Computed values

Task: estimate the HSE result for KAcCl4 (P4/mmm).
Answer: unit cell dimension a 4.995 Å and lattice parameter c 7.462 Å

Task: estimate the r²SCAN result for a copper atom occupying a nickel lattice site (CuNi) in MnNiZn6 (P4/mmm) (1 in 4).
Answer: unit cell dimension a 5.329 Å, lattice parameter c 3.735 Å, mean dopant-site bond length (CN = 12) 2.659 Å and ΔV/V (per-atom volumes) 0.661 %

Task: estimate the r²SCAN result for a tantalum atom occupying an aluminum lattice site (TaAl) (site 2 of 2) in D022 NbAl3 (1 in 27).
Answer: unit cell dimension a 3.855 Å, lattice parameter c 8.585 Å, mean dopant-site bond length (CN = 12) 2.833 Å and ΔV/V (per-atom volumes) 1.188 %

Task: estimate the r²SCAN result for an arsenic atom occupying an oxygen lattice site (AsO) (site 2 of 2) in Ag4TeO4S (P213) (1 in 16).
Answer: unit cell dimension a 8.820 Å, mean distance between the dopant and the closest atom 2.289 Å and ΔV/V (per-atom volumes) 2.638 %

Task: estimate the r²SCAN result for TiNb2Mo5 (I4/mmm).
Answer: unit cell dimension a 6.369 Å and lattice parameter c 6.364 Å

Q: What does r²SCAN give for Zr3Ga5 (Cmcm)?
A: The unit cell dimension a is 8.864 Å, the cell length b is 7.099 Å and the lattice parameter c is 9.019 Å.

Q: What does r²SCAN give for CsLaMnCl6 (P312)?
A: The unit cell dimension a is 7.001 Å and the lattice parameter c is 7.669 Å.

Task: estimate the r²SCAN result for a ruthenium atom occupying a silicon lattice site (RuSi) in Hf5Si3 (P63/mcm) (1 in 12).
Answer: unit cell dimension a 7.860 Å, lattice parameter c 5.516 Å, mean dopant-site bond length (CN = 11) 2.857 Å and ΔV/V (per-atom volumes) 0.506 %

Task: estimate the r²SCAN result for a lithium atom occupying a copper lattice site (LiCu) (site 3 of 4) in ordered Mg0.75Zn0.25Cu2 (Cm) (1 in 24).
Answer: unit cell dimension a 8.479 Å, cell length b 4.873 Å, lattice parameter c 8.459 Å, mean dopant-site bond length (CN = 6) 2.452 Å and ΔV/V (per-atom volumes) 0.393 %

Task: estimate the r²SCAN result for a magnesium atom occupying a zinc lattice site (MgZn) (next to 4 Ir and 6 Zn) in SrIr5Zn7 (C2) (1 in 14).
Answer: unit cell dimension a 10.44 Å, cell length b 8.558 Å, lattice parameter c 5.503 Å, mean dopant-site bond length (CN = 10) 2.745 Å and ΔV/V (per-atom volumes) 0.946 %

Q: What does r²SCAN give for Pb2CuO3 (Immm)?
A: The unit cell dimension a is 3.496 Å, the cell length b is 3.960 Å, the lattice parameter c is 13.08 Å, the density is 9.648 g/cm³, the average nearest-neighbor distance is 2.151 Å and the Pb–neighbour distance averaged over the 7 closest atoms is 2.639 Å.

Task: estimate the r²SCAN result for Sn3Ge2 (R3m).
Answer: unit cell dimension a 4.408 Å, lattice parameter c 53.71 Å, density 5.527 g/cm³, average nearest-neighbor distance 2.636 Å and Ge–neighbour distance averaged over the 4 closest atoms 2.649 Å

Q: What does r²SCAN give for Ga2Al2AsSb3 (C2)?
A: The unit cell dimension a is 13.47 Å, the cell length b is 6.041 Å and the lattice parameter c is 6.041 Å.

Task: estimate the GGA-PBEsol result for a sodium atom occupying a strontium lattice site (NaSr) in Sr2RuRhO6 (R-3) (1 in 6).
Answer: unit cell dimension a 5.550 Å, lattice parameter c 13.20 Å, mean dopant-site bond length (CN = 9) 2.643 Å and ΔV/V (per-atom volumes) -1.568 %

Q: What does r²SCAN give for a fluorine atom occupying an oxygen lattice site (FO) in a sheet of Pb2CdO2I2 (1 in 10)?
A: The unit cell dimension a is 4.081 Å, the cell length b is 12.64 Å, the vertical distance between the top and bottom atoms is 4.494 Å, the mean dopant-site bond length (CN = 4) is 2.499 Å and the ΔA_atom/A_atom is 1.452 %.

Task: estimate the r²SCAN+D3(BJ) result for BiSbSeTe2 (Cm).
Answer: unit cell dimension a 7.377 Å, cell length b 4.256 Å and lattice parameter c 20.36 Å